{"compound": "alpha-LiSiON", "method": "DFT (r2SCAN)", "highest infrared-active longitudinal optical mode frequency [cm⁻¹]": 1110}
{"compound": "LaMoN3", "space_group": "R3c", "system": "conduction electrons", "method": "r2SCAN+SOC", "remark": "The undoped crystal's own electrons and holes change the coefficient by 10 μV/K or more up to 10¹⁸ per cm³ at 900 K, and the second set's often at heavier doping and lower temperature too. Those values hang on the gap, and on giving electrons and holes the same relaxation time. r2SCAN usually makes a gap too narrow. HSE06 gives these bands a gap of 1.91 eV", "Seebeck coefficient α for a doping density of 1e+18/cm³ at 600 K [μV/K]": -735, "Seebeck coefficient α for a doping density of 1e+19/cm³ at 600 K [μV/K]": -537, "Seebeck coefficient α for a doping density of 1e+20/cm³ at 600 K [μV/K]": -340, "Seebeck coefficient α for a doping density of 1e+21/cm³ at 600 K [μV/K]": -162}
{"compound": "CsIn3", "space_group": "I-4m2", "method": "DFT (r2SCAN)", "single-axis rms displacement u_rms (Cs, 0 K) [Å]": 0.054, "single-axis rms displacement u_rms (In, 0 K) [Å]": 0.046}
{"compound": "CuInSe2", "space_group": "P-4m2", "method": "r2SCAN+SOC", "remark": "The undoped crystal's own electrons and holes change the coefficient by 10 μV/K or more up to 10¹⁹ per cm³ at 300 K, up to 10²⁰ at 600 K and up to 10²⁰ at 900 K, and the second set's often at heavier doping and lower temperature too. Those values, of which some even have their sign reversed, hang on the gap, and on giving electrons and holes the same relaxation time. r2SCAN usually makes a gap too narrow", "undoped electrical conductivity over relaxation time at 300 K [×10¹⁸ per Ω m s]": 0.46, "undoped electrical conductivity over relaxation time at 600 K [×10¹⁸ per Ω m s]": 1.4, "undoped electrical conductivity over relaxation time at 900 K [×10¹⁸ per Ω m s]": 2.8}
{"compound": "BaSr4Au2O8", "space_group": "I4/mmm", "method": "DFT (r2SCAN)", "maximum phonon frequency [cm⁻¹]": 634, "highest LO phonon frequency at Γ [cm⁻¹]": 625, "average phonon frequency ⟨ω⟩ [cm⁻¹]": 263, "Debye temperature from the first moment of the phonon density of states [K]": 505, "widest gap in the phonon density of states [cm⁻¹]": 63, "ZPVE [meV atom⁻¹]": 48.9}
{"compound": "Na5CaBr7", "space_group": "Cmcm", "method": "r2SCAN+rVV10", "E_form [eV/atom]": -1.9}
{"compound": "Ca3AsCl3", "space_group": "Pm-3m", "method": "r2SCAN+rVV10", "single-axis rms displacement u_rms (Ca, 0 K) [Å]": 0.053, "single-axis rms displacement u_rms (As, 0 K) [Å]": 0.041, "single-axis rms displacement u_rms (Cl, 0 K) [Å]": 0.066}
{"compound": "CuZnCoF6", "space_group": "C2/c", "system": "T = 300 K", "method": "r2SCAN+U", "phonon thermal conductivity [W/mK]": 3.3, "κ_lat without phonon-isotope scattering [W/mK]": 3.3, "polycrystalline lattice thermal conductivity (100 nm grain size) [W/mK]": 2.8, "lattice thermal diffusivity [mm²/s]": 1.1, "heat capacity at constant volume (Cv) [MJ/(m³ K)]": 3.13, "heat-capacity-weighted anharmonic phonon linewidth as a percentage of frequency": 3.6}
{"compound": "YMgScS4", "space_group": "Imma", "system": "T = 600 K", "method": "DFT (r2SCAN)", "a-axis lattice thermal conductivity of a single 100 nm grain [W/mK]": 2.5, "intragrain lattice thermal conductivity along b for a grain size of 100 nm [W/mK]": 2.9, "grain-interior phonon thermal conductivity parallel to c at 100 nm grain size [W/mK]": 2.5}
{"compound": "ZnScCrS4", "space_group": "Imma", "method": "DFT (r2SCAN)", "nearest-neighbour bond length d(Zn–S) [Å]": 2.32, "nearest-neighbour bond length d(Cr–S) [Å]": 2.43, "nearest-neighbour bond length d(Sc–S) [Å]": 2.54}
{"compound": "Rb2HgSnTe4", "space_group": "I-42m", "system": "conduction electrons", "method": "r2SCAN+SOC", "remark": "The undoped crystal's own electrons and holes change the coefficient by 10 μV/K or more up to 10¹⁸ per cm³ at 900 K, and the second set's often at heavier doping and lower temperature too. Those values hang on the gap, and on giving electrons and holes the same relaxation time. r2SCAN usually makes a gap too narrow. HSE06 gives these bands a gap of 1.00 eV", "Seebeck coefficient α for a doping density of 1e+18/cm³ at 600 K [μV/K]": -427, "Seebeck coefficient α for a doping density of 1e+19/cm³ at 600 K [μV/K]": -239, "Seebeck coefficient α for a doping density of 1e+20/cm³ at 600 K [μV/K]": -93}
{"compound": "MgFe3Cr8O16", "space_group": "P-4m2", "system": "T = 300 K", "method": "r2SCAN+U", "cubic-to-harmonic force ratio in percent at classical thermal displacements": 15, "percentage of the inverse lifetime of heat-carrying phonons due to four-phonon collisions": 7, "Wigner coherence term as a percentage of total κL": 3}
{"compound": "Cu2ZrTe2Se", "space_group": "C2/m", "system": "conduction electrons", "method": "HSE06+SOC", "Seebeck coefficient α for a doping density of 1e+18/cm³ at 600 K [μV/K]": -537, "Seebeck coefficient α for a doping density of 1e+19/cm³ at 600 K [μV/K]": -393, "Seebeck coefficient α for a doping density of 1e+20/cm³ at 600 K [μV/K]": -201, "Seebeck coefficient α for a doping density of 1e+21/cm³ at 600 K [μV/K]": -42}
{"compound": "Cu2TeS3", "space_group": "Cc", "method": "DFT (r2SCAN)", "maximum squared thickness-shear coupling factor [%]": 5.3, "largest effective transverse piezoelectric coefficient of a clamped film [C m⁻²]": 0.48, "largest piezoelectric energy harvesting (PEH) figure of merit [GPa]": 1.8}
{"compound": "SeS", "space_group": "P1", "system": "conduction electrons", "method": "r2SCAN+SOC", "maximum PF/τ at 300 K with a Seebeck coefficient of at least 100 μV/K in magnitude [×10¹⁰ W/(m K² s)]": 12}
{"compound": "La2H4S", "space_group": "R-3m", "system": "T = 600 K", "method": "DFT (r2SCAN)", "lattice thermal conductivity along the a axis [W/mK]": 7.1, "phonon thermal conductivity along b [W/mK]": 7.1, "κph ∥ c [W/mK]": 4.5}